r2SCAN+rVV10//rev-vdW-DF2 gives α-H elimination from adsorbed CpRu(CO)2(C2H5) to CpRu(CO)2(CHCH3)* + H* on Ru(10-15) precovered with 8.9 CO/nm² (simulation cell of 1.69 nm² in the surface plane) (remark: the same calculation in rev-vdW-DF2 missed its lab check on clean surfaces' barriers; it binds differently on the clean surface; the top lies below the separated reactants or products) a coverage-induced shift of the transition-state energy from its clean-surface value, both relative to the gas phase of 0.28 eV.
rev-vdW-DF2 gives the reaction NiCp(NO)* → Ni(Cp)* + NO* on Si-terminated NiSi2(111) precovered with 5.2 CH3 per nm² (simulation cell of 1.15 nm² in the surface plane) (remark: this method missed its lab check on clean surfaces' barriers; it binds differently on the clean surface) a coverage-induced shift of the transition-state energy from its clean-surface value, both relative to the gas phase of 0.64 eV.
r2SCAN+rVV10//rev-vdW-DF2 gives the surface step Ir(acac)3* → Ir(CH3C(O)CC(CH3)O)(acac)2* + H* on a slab of Ir(211) carrying 2.2 preadsorbed B atoms per nm² (1.82 nm² cell, acac: acetylacetonate) (remark: the same calculation in rev-vdW-DF2 missed its lab check on clean surfaces' barriers; the clean surface was searched harder than the layer) a coverage-induced shift of the transition-state energy from its clean-surface value, both relative to the gas phase of 0.96 eV.
optB88-vdW//rev-vdW-DF2 predicts that the reaction NiCp2* → Ni(Cp)* + (Cp)* on Ni/Si-terminated NiSi(111) precovered with 5.2 CH3 per nm² (1.54 nm² cell) (remark: the same calculation in rev-vdW-DF2 missed its lab check on clean surfaces' barriers; a lower path, on which other bonds change too, may exist; DFT didn't follow the whole path; the saddle is mainly another motion than the bond's breaking; the clean surface's value is doubtful) has a coverage-induced shift of the transition-state energy from its clean-surface value, both relative to the gas phase of 1.78 eV.
RPBE//rev-vdW-DF2 predicts that the dissociation of SiH3N(CH3)2* into SiH2N(CH3)2* and H* on the Si-terminated NbSi2(10-12) surface precovered with 13.7 Si atoms/nm² (simulation cell of 1.53 nm² in the surface plane) (remark: the layer has a lower arrangement that the search missed; the barrier may be too high, as the path starts above the reactants' lowest state; it binds differently on the clean surface) has a coverage-induced shift of the transition-state energy from its clean-surface value, both relative to the gas phase of 1.25 eV.
rev-vdW-DF2 predicts that the reaction Rh(CH2CHCHCH2)(Cp)* → Rh(Cp)* + CH2CHCHCH2* on Rh(111) precovered with 1.9 (Cp) per nm² (simulation cell of 1.57 nm² in the surface plane) (remark: this method missed its lab check on clean surfaces' barriers; the barrier may be too high, as the path starts above the reactants' lowest state; DFT didn't follow the whole path; the clean surface's value is doubtful; it binds differently on the clean surface) has a coverage-induced shift of the transition-state energy from its clean-surface value, both relative to the gas phase of 1.79 eV.
RPBE//rev-vdW-DF2 predicts that the reaction Si3H8* → SiH3SiH2* + SiH3* on Co/Si-terminated CoSi(100) precovered with 1.9 (EtCp) per nm² (simulation cell of 1.56 nm² in the surface plane) (remark: the clean surface's cell may differ in width) has a coverage-induced shift of the transition-state energy from its clean-surface value, both relative to the gas phase of 0.89 eV.
rev-vdW-DF2 predicts that the elementary step Al(CH3)3* → Al(CH3)2* + CH3* on RhAl(110) (Al/Rh termination) precovered with 3.0 PF3 per nm² (simulation cell of 1.01 nm² in the surface plane) (remark: this method missed its lab check on clean surfaces' barriers; the clean surface's value is doubtful) has a coverage-induced shift of the transition-state energy from its clean-surface value, both relative to the gas phase of 0.29 eV.
r2SCAN+rVV10//rev-vdW-DF2 gives the elementary step H2O* → OH* + H* on N(CH3)2-covered Mo(110) with 4.5 preadsorbed N(CH3)2 per nm² (simulation cell of 1.12 nm² in the surface plane) (remark: the same calculation in rev-vdW-DF2 missed its lab check on clean surfaces' barriers; the layer rearranges into a higher form than its reference, and a lower one may exist; it binds differently on the clean surface) a coverage-induced shift of the transition-state energy from its clean-surface value, both relative to the gas phase of 0.50 eV.
optB88-vdW//rev-vdW-DF2 predicts that the reaction Si2Cl6* → SiCl2SiCl3* + Cl* on Si-terminated tetragonal MoSi2(112) precovered with 3.0 (Cp) per nm² (simulation cell of 1.65 nm² in the surface plane) (remark: the same calculation in rev-vdW-DF2 missed its lab check on clean surfaces' barriers; the layer rearranges into a higher form than its reference, and a lower one may exist; the search may have missed a lower arrangement of the layer; the clean surface's cell may differ in width; the clean surface's value is doubtful; it binds differently on the clean surface) has a coverage-induced shift of the transition-state energy from its clean-surface value, both relative to the gas phase of 0.50 eV.
r2SCAN+rVV10//rev-vdW-DF2 gives the reaction CoCp(CO)2* → CoCp(CO)* + CO* on Si-terminated CoSi2(111) precovered with 3.4 (Cp) per nm² (simulation cell of 1.49 nm² in the surface plane) (remark: the same calculation in rev-vdW-DF2 missed its lab check on clean surfaces' barriers; the barrier may be far too high, as the path may not begin at the reactant's lowest pose; the layer rearranges into a higher form than its reference, and a lower one may exist; the search may have missed a lower arrangement of the layer; it binds differently on the clean surface) a coverage-induced shift of the transition-state energy from its clean-surface value, both relative to the gas phase of 0.94 eV.
rev-vdW-DF2 predicts that the reaction Ta(CH3)3Cl2* → Ta(CH3)2Cl2* + CH3* on Al-terminated Al3Ta(110) precovered with 3.6 CH3CH(CH2)CH3 per nm² (simulation cell of 1.4 nm² in the surface plane) (remark: this method missed its lab check on clean surfaces' barriers; it binds differently on the clean surface; DFT didn't follow the whole path; the clean surface's value is doubtful) has a coverage-induced shift of the transition-state energy from its clean-surface value, both relative to the gas phase of 0.97 eV.
optB88-vdW//rev-vdW-DF2 predicts that SiH3CH3* → CH3* + SiH3* on MnP-type RhSi(011) (axes b < a < c), Si termination, 12.6 Si per nm² precoverage (simulation cell of 1.58 nm² in the surface plane) (remark: the same calculation in rev-vdW-DF2 missed its lab check on clean surfaces' barriers; the search may have missed a lower arrangement of the layer; it binds differently on the clean surface) has a coverage-induced shift of the transition-state energy from its clean-surface value, both relative to the gas phase of -0.15 eV.
r2SCAN+rVV10//rev-vdW-DF2 predicts that the reaction TiCpCl3* → TiCl3* + (Cp)* on Al-terminated γ-TiAl(110) precovered with 6.6 H per nm² (simulation cell of 1.37 nm² in the surface plane) (remark: the same calculation in rev-vdW-DF2 missed its lab check on clean surfaces' barriers; the energy of spin polarization is rev-vdW-DF2's; counts from the reactant's rearranged layer; the top may be too high, as its layer is in a higher form than the reactant's; DFT didn't follow the whole path; the slab's lower magnetic state isn't used; it binds differently on the clean surface; the clean surface's value is doubtful) has a coverage-induced shift of the transition-state energy from its clean-surface value, both relative to the gas phase of -0.97 eV.
optB88-vdW//rev-vdW-DF2 predicts that the reaction Ti(N(CH3)2)4* → Ti(CH3NCH2)(N(CH3)2)3* + H* on Si-terminated C54-TiSi2(111) precovered with 5.5 I per nm² (simulation cell of 1.82 nm² in the surface plane) (remark: the same calculation in rev-vdW-DF2 missed its lab check on clean surfaces' barriers; the barrier may be too high, as the path starts above the reactants' lowest state; it binds differently on the clean surface) has a coverage-induced shift of the transition-state energy from its clean-surface value, both relative to the gas phase of 0.52 eV.
RPBE//rev-vdW-DF2 predicts that MoI4* + Si* → MoI3* + SiI* at the Si-terminated (110) facet of Mo3Si with 8.9 Si per nm² already preadsorbed (simulation cell of 1.35 nm² in the surface plane) (remark: the clean surface's value is doubtful) has a coverage-induced shift of the transition-state energy from its clean-surface value, both relative to the gas phase of 1.58 eV.
r2SCAN+rVV10//rev-vdW-DF2 predicts that the reaction Ni(acac)2* → Ni(acac)* + acac* on Al/Ni-terminated NiAl(110) precovered with 21.9 Ni per nm² (1.64 nm² cell, acac: acetylacetonate) (remark: the same calculation in rev-vdW-DF2 missed its lab check on clean surfaces' barriers; may include the slab's own magnetism; only an estimate, as no saddle converged; it binds differently on the clean surface; the clean surface's value is doubtful) has a coverage-induced shift of the transition-state energy from its clean-surface value, both relative to the gas phase of -1.02 eV.
rev-vdW-DF2 predicts that the reaction Sc(Me-amd)Cp2* → Sc(CH3NC(CH3)NCH2)Cp2* + H* on Al/Sc-terminated Al3Sc(111) precovered with 2.0 Me-amd per nm² (2.03 nm² cell, Me-amd: N,N'-dimethylacetamidinate) (remark: this method missed its lab check on clean surfaces' barriers; it binds differently on the clean surface) has a coverage-induced shift of the transition-state energy from its clean-surface value, both relative to the gas phase of 0.37 eV.
RPBE//rev-vdW-DF2 gives the reaction Ru(CO)4* → Ru(CO)3* + CO* on Ru/Si-terminated CsCl-type RuSi(110) precovered with 4.1 CO per nm² (simulation cell of 0.97 nm² in the surface plane) (remark: the barrier may be too high, as the path starts above the reactants' lowest state; the saddle has no imaginary mode on a rigid slab; the clean surface's value is doubtful) a coverage-induced shift of the transition-state energy from its clean-surface value, both relative to the gas phase of 0.67 eV.